Computed values

* PdSc2Zn in Fm-3m, #225: DFT-r2SCAN density of electronic states g(E) within roughly 0.2 eV on either side of the Fermi level 0.591 states/eV per atom, mean magnitude of the group velocity on the Fermi surface 5.357 10⁵ m/s, shear modulus (VRH average) 41.71 GPa, Hill Young's modulus EH 110.0 GPa, elastic constant C11 141.7 GPa, elastic constant C12 80.59 GPa
* Mg2Cd4Se2S3Te in Cm, +5.4% shear strain between [100] and [010]: evGW@r²SCAN calculated smallest valence-to-conduction band gap at the same k-point 2.387 eV
* ScPt6Bi in P4/mmm: DFT-r2SCAN cell volume per atom 16.8 Å^3/atom
* CaF6Li2Mg in R3, #146: DFT-PBEsol mass density 2.882 g/cc, mean nearest-neighbour distance 1.959 angstrom, lattice constant a 5.207 angstrom, lattice constant c 14.15 angstrom, mean F-site bond distance (CN = 4) 2.100 angstrom
* AlCaCu2 in R-3m, #166: SevenNet-l3i5 (machine-learned potential) elastic constant C44 17.00 GPa, νH 0.296, vL (polycrystal) 4.755 km/s, aggregate shear-wave velocity VS 2.558 km/s, ΘD (elastic) 315.3 K
* Sn2BiNbO6 in R3, +1.5% uniaxial strain along [11-20]: evGW@r²SCAN calculated band gap 3.54 eV
* AlCo2Cu2Ni in Imm2, #44: DFT-PBEsol density of electronic states g(E) within roughly 0.2 eV on either side of the Fermi level 0.910 states/eV per atom, spin polarization P close to the Fermi level -49.17 %, largest atomic spin magnetic moment 1.390 μB
* cesium lead bromide (CsPbBr3) in R-3c, #167: SCAN (remark: doubtful: it includes the strain energy of another functional's geometry) formation energy -1.55 eV per atom